First-principles data

## AlN, Zr on the Al site adjacent to H in an interstitial position (Zr$_{Al}$–H$_{i}$), q = -1, point group Cs
HSE06 at r²SCAN's lattice results
interatomic distance d_H–Al from the defect H, averaged over 2 adjacent Al atoms: 1.779 Å

## hexagonal GeO$_2$, Ni on the Ge site (Ni$_{Ge}$)
r2SCAN meta-GGA results
remark: this charge state isn't settled
shortest Ni–O separation, defect charge -1: 1.82 Å
nickel displacement from the lattice site in the -1 charge state: 0.03 Å
shortest Ni–O separation, defect charge -2: 1.88 Å
nickel displacement from the lattice site in the -2 charge state: 0.22 Å

## p(2×1)-O/Mo(110) with O at 0.5 ML in 3-fold hollow sites, one impact of a neutral 25 eV Ar atom, incident along the normal, on a line that passes 0.97 Å from Mo 0.1 Å below the top and 1.70 Å from Mo at the top, slab at 0 K, at the moment of the greatest force on the projectile
r²SCAN+rVV10 on r²SCAN geometries results
remark: not checked against measurements; one trajectory, not a mean
E$_{pot}$ relative to the resting slab plus the isolated projectile: 14.88 eV

## antipolar orthorhombic (Pbca) HfO2 with Gd on 12.5% of the cation sites and compensating vacancies on 3.12% of the O sites, clamped to the polar phase's (001) plane at 0% biaxial strain, in its own lowest orientation, one quasi-random Hf28Gd4O62 cell
r²SCAN+rVV10 results
V per cation: 34.02 Å^3
average in-plane normal stress, (σ$_1$ + σ$_2$)/2, tension positive: 0.7 GPa

## a-InGaO (In:Ga = 3:1), O atom (bonded to 2 In and 1 Ga; 2.28 Å from the defect) at an O vacancy (charge +2; the missing O was bonded to 3 In and 1 Ga; nearest metals In at 2.0 Å, In at 2.0 Å, Ga at 2.2 Å, In at 2.6 Å and Ga at 3.7 Å)
r2SCAN meta-GGA results
remark: not checked against measurements; a learned potential made the glass; without the cell's charged background, about 0.2 eV higher per unit of positive charge; with the core hole its sign may differ
initial-state O 1s core-level binding energy shift relative to the O average in the defect-free film: 0.25 eV
initial-state ΔBE(O 1s) vs. the same atom without the defect: 0.31 eV

## gaseous Si(CF3)F, name: fluoro(trifluoromethyl)silicon
binary-encounter-Bethe (BEB) theory on G0W0 levels//ωB97X-D3(BJ) results
remark: this method missed its lab check
maximum total electron-impact ionization cross section: 8.98 Å²

## fluorinated β-Ga$_2$O$_3$(010), θ(F) = 11.6 nm⁻², reaction Ga(CF3COO)* + 2 F* → Ga vacancy + GaF2(CF3COO)(g) at a top Ga atom (originally bonded to 3 F and 2 O), cell area 1.37 nm²
HSE06-D3(BJ)//r²SCAN+rVV10 results
remark: not checked against measurements; the surface is metastable, as it has a lower form
energy to desorb the etch product: 5.01 eV

## Ge vacancy with added 3 H near the interface of pseudomorphic Si0.5Ge0.5 on Si(001), z = 3.5 Å into Si$_{0.5}$Ge$_{0.5}$, with z = 0 at interface 1
TASK results
remark: one site in one model; the same calculation in HSE06 missed its lab check
thermodynamic charge transition level ε(0/-1) referenced to the Si$_{0.5}$Ge$_{0.5}$ valence band maximum: 0.26 eV

## HfO$_2$($\bar{1}$11) (monoclinic, hydroxylated, 2.3 terminal OH + 2.3 bridging OH + 2.3 H$_2$O per nm²), surface Hf atom (bonded to 6 O, and to N of the adsorbate; 2.0 Å below the adsorbate-free surface's top heavy atom) beside intact adsorbed aniline, adsorption density 0.76 nm⁻²
HSE06 ΔSCF on r²SCAN+rVV10 geometries results
remark: its lab check passed, but had no case like this; its calibration, in a metal, may not carry over; less sure for a transition metal in a compound
Hf 4f7/2 core-level binding energy (CLBE, from the surface's pre-adsorption vacuum level, aligned to one measured peak): 21.03 eV

## a shorted capacitor of polar (Pca21) Hf0.5Zr0.5O2 (001) between Ti-ended TiN(111) electrodes, 8 cation planes thick, ordered alloy, rock-salt TiN strained to fit the film, abrupt single-domain model, polarization counted from cubic fluorite, with Y in place of all the outermost cations and 1/2 O removed for each outermost cation at its top interface, polarized away from the top interface
r²SCAN+rVV10 results
remark: not checked against measurements; the film became distorted at an interface; the reference film became distorted at an interface
n-type Schottky barrier shift at the top interface with respect to the stoichiometric case: 0.91 eV

## hydroxylated (1$\bar{1}$02)-oriented α-Al$_2$O$_3$ slab with 4.1 singly coordinated and 4.1 bridging OH groups per nm², surface O atom (bonded to 2 H and Al; donating an H bond to F, donating an H bond to O; 0.1 Å above the adsorbate-free surface's top heavy atom) beside reacted HF (split into F (on Al) and H (on O)), adsorption density 0.82 nm⁻²
HSE06 ΔSCF on r²SCAN+rVV10 geometries results
remark: its lab check passed, but had no case like this; other products may be lower
O 1s core-level binding energy (CLBE, from the surface's pre-adsorption vacuum level, aligned to one measured peak): 538.45 eV
oxygen 1s core-electron binding energy shift (ΔCEBE) from the same level in the substrate: 2.69 eV

## amorphous Si3N4 with 4.3 F and 4.3 NH per nm², etch step (*N)2(*NH)SiF + F2(g) → (*N)2SiF2···*NHF (F2 adding across the Si-N back bond (to *NH)), at the Si that starts bonded to F at 1.59, N at 1.69, N at 1.80 and N at 1.84 Å, 1.16 nm² cell
r²SCAN+rVV10 results
remark: its edge-sharing tetrahedra may be unusually reactive; one patch of a glass that a learned potential made; one site of one small amorphous model; other bonds change too; the surface is metastable, as it has a lower form
ZPE correction to the reaction energy (separated reactants → product): 0.09 eV

## amorphous In-Ga-Zn oxide (In:Ga:Zn = 1:1:2), O atom (neighbours In at 2.04 Å (which has 5 O), In at 2.12 Å (6 O), In at 2.23 Å (6 O), Zn at 2.25 Å (5 O); 3.05 Å from the defect) at an O vacancy (charge +2; the missing O was bonded to 2 In, 1 Ga and 1 Zn; nearest metals In at 2.3 Å, Zn at 2.5 Å, Ga at 2.8 Å, In at 2.8 Å and Ga at 3.0 Å), 1 eV broadening, energy scale calibrated to ZnO's measured peak
r²SCAN with half a core hole results
remark: such values missed their lab check; a learned potential made the glass
X-ray absorption onset E$_{onset}$ at the O K edge (0.25 Mb criterion): 530.77 eV
O K-edge XAS centroid (528–548 eV): 538.36 eV
O K-edge XAS peak position (1st of 3 peaks): 534.2 eV
energy of the 2nd of 3 maxima in the oxygen K-edge X-ray absorption spectrum: 537.7 eV
energy of the 3rd of 3 absorption maxima at the oxygen K edge: 540.8 eV

## Cs adatom defect in free-standing monolayer MoS$_2$ (2H phase)
HSE06 hybrid DFT results
remark: a shallow level, mostly set by the cell's size; depends on the cell's size; such values missed their lab check
(+/0) donor level above the valence band: 1.78 eV
(+/0) donor level below the conduction band: 0.44 eV
ε(+1/0) − E$_{vac}$: -4.59 eV

## gas-phase reaction Ru(dmpd)2 + C6H5OH → Ru(OC6H5)(dmpd) + Hdmpd, second reactant: a molecular model of a phenolic hydroxyl; surface modeled: an oxidised carbon mask, or a resist; Hdmpd: 2,4-dimethyl-1,3-pentadiene, dmpd: 2,4-dimethylpentadienyl
ωB97M-V//ωB97X-D3(BJ) results
remark: not checked against measurements; the saddle lies below the separated products; part of the path wasn't followed, so the barrier may be higher
enthalpy barrier at 298 K with respect to the free reactants on the singlet potential energy surface: 60.1 kJ mol⁻¹

## bare cubic TaN(100), distorted, C atom (bonded to N and 3 C; one of 2 alike) of intact adsorbed SiH2(NHtBu)2, coverage 0.65 per nm²
r²SCAN ΔSCF on r²SCAN+rVV10 geometries results
remark: not checked against measurements; the thin slab distorts; the surface is metastable, as it has a lower form; the slab is probably too thin, so it may be 0.4 eV off
initial-state part of the C 1s shift (relative to C bonded to N and 3 C in gaseous SiH2(NHtBu)2, after adding the adsorbate-free surface's work function): 1.20 eV